Simulation summary

Formula	Space group	System	Method	Calculated Eg [eV]
RbO4Cl	P4_2/nmc, No. 137	with the lattice vectors of CsO4Cl	PBE0@PBE	8.05